Relaxed structures from a DFT study of CHNC(CH3)NC adsorbed on Al/Ru-terminated RuAl(110)

They can include metastable forms and reference structures, such as a clean host or a free molecule. Learned potentials proposed many of the starting structures, and made any amorphous part.

A slab (Al32C4H4N2Ru32), relaxed in rev-vdW-DF2 with the first 32 atoms held:
74
Lattice="10.3674 0 0 -3.4558 9.7744 0 0 0 25" pbc="T T F"
Ru 0.864 1.222 6
Al 3.456 1.222 6
Ru 6.048 1.222 6
Al 8.639 1.222 6
Al 0 3.665 6
Ru 2.592 3.665 6
Al 5.184 3.665 6
Ru 7.776 3.665 6
Ru -0.864 6.109 6
Al 1.728 6.109 6
Ru 4.32 6.109 6
Al 6.912 6.109 6
Al -1.728 8.553 6
Ru 0.864 8.553 6
Al 3.456 8.553 6
Ru 6.048 8.553 6
Al 0 0 8.116
Ru 2.592 0 8.116
Al 5.184 0 8.116
Ru 7.776 0 8.116
Ru -0.864 2.444 8.116
Al 1.728 2.444 8.116
Ru 4.32 2.444 8.116
Al 6.912 2.444 8.116
Al -1.728 4.887 8.116
Ru 0.864 4.887 8.116
Al 3.456 4.887 8.116
Ru 6.048 4.887 8.116
Ru -2.592 7.331 8.116
Al 0 7.331 8.116
Ru 2.592 7.331 8.116
Al 5.184 7.331 8.116
Ru 0.863 1.233 10.219
Al 3.465 1.215 10.23
Ru 6.048 1.216 10.194
Al 8.631 1.207 10.176
Al 5.163 3.644 10.191
Al 0.004 3.663 10.233
Ru 2.582 3.662 10.219
Ru 7.766 3.674 10.241
Ru -0.876 6.116 10.241
Al 1.739 6.121 10.176
Ru 4.327 6.1 10.216
Ru 6.058 8.549 10.216
Al -1.714 8.58 10.189
Ru 0.87 8.553 10.194
Al 3.456 8.552 10.223
Al 6.9 6.116 10.255
Ru 7.809 0.06 12.299
Al 1.813 2.383 12.333
Ru 4.372 2.452 12.317
Al 6.913 2.45 12.303
Al -1.716 4.881 12.252
Al -0.005 7.326 12.303
Ru 2.546 7.277 12.299
Al 5.08 7.403 12.306
Ru -0.857 9.72 12.317
Al 1.751 9.757 12.338
Al 0.026 0.003 12.353
Ru -0.824 2.427 12.394
Ru 0.892 4.854 12.397
Al 3.465 4.86 12.352
Ru 5.969 4.968 12.407
Ru 7.672 7.382 12.404
C -0.239 3.832 13.658
C 6.896 6.125 13.857
N 8.021 5.319 14.025
H 6.383 6.487 14.763
N -0.628 4.095 14.887
C -1.701 4.85 15.124
C 8.208 5.153 16.509
H 7.191 4.761 16.675
H -2.194 6.24 16.68
H -1.478 4.696 17.235

A slab (Al32C4H4N2Ru32), relaxed in rev-vdW-DF2 with the first 32 atoms held:
74
Lattice="10.3674 0 0 -3.4558 9.7744 0 0 0 25" pbc="T T F"
Ru 0.864 1.222 6
Al 3.456 1.222 6
Ru 6.048 1.222 6
Al 8.639 1.222 6
Al 0 3.665 6
Ru 2.592 3.665 6
Al 5.184 3.665 6
Ru 7.776 3.665 6
Ru -0.864 6.109 6
Al 1.728 6.109 6
Ru 4.32 6.109 6
Al 6.912 6.109 6
Al -1.728 8.553 6
Ru 0.864 8.553 6
Al 3.456 8.553 6
Ru 6.048 8.553 6
Al 0 0 8.116
Ru 2.592 0 8.116
Al 5.184 0 8.116
Ru 7.776 0 8.116
Ru -0.864 2.444 8.116
Al 1.728 2.444 8.116
Ru 4.32 2.444 8.116
Al 6.912 2.444 8.116
Al -1.728 4.887 8.116
Ru 0.864 4.887 8.116
Al 3.456 4.887 8.116
Ru 6.048 4.887 8.116
Ru -2.592 7.331 8.116
Al 0 7.331 8.116
Ru 2.592 7.331 8.116
Al 5.184 7.331 8.116
Ru 0.875 1.223 10.225
Al 3.468 1.233 10.21
Ru 6.077 1.194 10.218
Al 8.663 1.255 10.231
Al 0.009 3.676 10.192
Ru 2.591 3.667 10.209
Al 5.176 3.652 10.21
Ru 7.775 3.675 10.225
Ru -0.861 6.109 10.21
Al 1.716 6.092 10.162
Ru 4.321 6.105 10.229
Al 6.92 6.124 10.211
Al -1.738 8.54 10.211
Al 3.433 8.519 10.216
Ru 0.861 8.551 10.231
Ru 6.011 8.572 10.219
Ru 2.586 0.013 12.291
Al 5.146 0.034 12.339
Ru 4.314 2.446 12.311
Al 6.879 2.462 12.309
Ru 0.891 4.928 12.291
Ru 6.057 4.885 12.293
Ru -2.588 7.326 12.312
Al 5.226 7.306 12.332
Al -3.426 9.75 12.316
Al 1.719 2.473 12.36
Al -1.701 4.889 12.361
Al 3.471 4.873 12.355
Al -0.022 7.342 12.357
Ru 2.582 7.323 12.411
Ru 4.318 9.763 12.429
Ru 9.479 2.408 12.467
C 3.313 8.547 13.717
C 8.982 1.766 14.248
N 8.194 0.681 14.316
N 3.406 8.751 15.035
H 9.303 2.24 15.194
C 7.633 0.008 15.366
C 7.865 0.414 16.781
H 8.937 0.38 17.029
H 7.522 1.446 16.953
H 3.864 9.514 17.448

A slab (Al32C4H4N2Ru32), relaxed in rev-vdW-DF2 with the first 32 atoms held:
74
Lattice="10.3674 0 0 -3.4558 9.7744 0 0 0 25" pbc="T T F"
Ru 0.864 1.222 6
Al 3.456 1.222 6
Ru 6.048 1.222 6
Al 8.639 1.222 6
Al 0 3.665 6
Ru 2.592 3.665 6
Al 5.184 3.665 6
Ru 7.776 3.665 6
Ru -0.864 6.109 6
Al 1.728 6.109 6
Ru 4.32 6.109 6
Al 6.912 6.109 6
Al -1.728 8.553 6
Ru 0.864 8.553 6
Al 3.456 8.553 6
Ru 6.048 8.553 6
Al 0 0 8.116
Ru 2.592 0 8.116
Al 5.184 0 8.116
Ru 7.776 0 8.116
Ru -0.864 2.444 8.116
Al 1.728 2.444 8.116
Ru 4.32 2.444 8.116
Al 6.912 2.444 8.116
Al -1.728 4.887 8.116
Ru 0.864 4.887 8.116
Al 3.456 4.887 8.116
Ru 6.048 4.887 8.116
Ru -2.592 7.331 8.116
Al 0 7.331 8.116
Ru 2.592 7.331 8.116
Al 5.184 7.331 8.116
Ru 0.868 1.22 10.209
Al 8.636 1.229 10.214
Al 0.003 3.675 10.209
Ru 2.599 3.666 10.211
Al 5.183 3.672 10.215
Ru 7.787 3.678 10.189
Ru -0.862 6.109 10.206
Al 1.724 6.11 10.207
Ru 4.318 6.11 10.204
Al 6.909 6.116 10.226
Al -1.747 8.527 10.151
Al 3.459 8.549 10.216
Ru 0.86 8.57 10.243
Ru 6.037 8.565 10.224
Al 3.454 1.229 10.252
Ru 6.026 1.208 10.253
Al 10.351 0.042 12.348
Ru -0.874 2.494 12.29
Al 1.664 2.492 12.283
Al 6.905 2.479 12.265
Ru 0.858 4.91 12.307
Al 3.471 4.867 12.333
Ru 6.052 4.881 12.308
Al 8.624 4.925 12.344
Al 0.024 7.336 12.339
Ru 2.603 7.279 12.288
Al 5.219 7.32 12.346
Ru -2.533 7.395 12.3
Ru 2.506 0.003 12.363
Ru 4.225 2.436 12.427
Al 1.793 9.705 12.404
Ru 7.817 0 12.46
C 3.278 1.156 13.839
C 7.239 0.483 14.113
N 4.641 0.886 14.056
H 2.713 1.536 14.703
N 6.667 0.906 15.163
C 5.348 1.173 15.181
H 4.176 2.658 16.183
C 4.708 1.72 16.408
H 3.967 1.012 16.813
H 5.473 1.911 17.167

A slab (Al32C4H4N2Ru32), relaxed in rev-vdW-DF2 with the first 32 atoms held:
74
Lattice="10.3674 0 0 -3.4558 9.7744 0 0 0 25" pbc="T T F"
Ru 0.864 1.222 6
Al 3.456 1.222 6
Ru 6.048 1.222 6
Al 8.639 1.222 6
Al 0 3.665 6
Ru 2.592 3.665 6
Al 5.184 3.665 6
Ru 7.776 3.665 6
Ru -0.864 6.109 6
Al 1.728 6.109 6
Ru 4.32 6.109 6
Al 6.912 6.109 6
Al -1.728 8.553 6
Ru 0.864 8.553 6
Al 3.456 8.553 6
Ru 6.048 8.553 6
Al 0 0 8.116
Ru 2.592 0 8.116
Al 5.184 0 8.116
Ru 7.776 0 8.116
Ru -0.864 2.444 8.116
Al 1.728 2.444 8.116
Ru 4.32 2.444 8.116
Al 6.912 2.444 8.116
Al -1.728 4.887 8.116
Ru 0.864 4.887 8.116
Al 3.456 4.887 8.116
Ru 6.048 4.887 8.116
Ru -2.592 7.331 8.116
Al 0 7.331 8.116
Ru 2.592 7.331 8.116
Al 5.184 7.331 8.116
Ru 0.848 1.208 10.214
Al 3.439 1.207 10.224
Ru 6.032 1.204 10.186
Al 8.623 1.217 10.239
Al 0.021 3.68 10.155
Ru 2.597 3.661 10.197
Al 5.161 3.679 10.185
Ru 7.79 3.691 10.224
Ru -0.871 6.107 10.217
Al 1.739 6.118 10.224
Ru 4.33 6.115 10.217
Al -1.715 8.548 10.192
Ru 0.864 8.546 10.21
Al 3.448 8.553 10.217
Ru 6.047 8.563 10.243
Al 6.905 6.12 10.271
Al 6.77 2.512 12.142
Al 5.146 0.029 12.345
Ru -0.756 2.423 12.332
Ru 4.29 2.475 12.289
Al -1.619 4.844 12.328
Ru 0.901 4.802 12.277
Al 3.451 4.936 12.337
Ru 2.585 7.393 12.325
Al 5.111 7.41 12.316
Al -3.432 9.723 12.333
Ru -0.888 9.678 12.315
Al 1.799 2.361 12.35
Ru 6 4.958 12.418
Al 0.014 7.258 12.355
Ru 7.765 0.181 12.501
Ru 7.756 7.292 12.457
C 8.235 1.856 13.597
N 7.616 4.66 13.922
C 7.101 5.974 13.898
N 7.881 2.454 14.727
H 6.64 6.354 14.823
C 7.556 3.715 14.945
C 7.15 4.153 16.312
H 6.114 4.53 16.302
H 7.794 4.973 16.666
H 7.214 3.308 17.004
